GFN1-xTB (tight binding) gives rock-salt SiC (Fm-3m) an energy per atom referenced to the P3m1 structure of 830.0 meV atom⁻¹.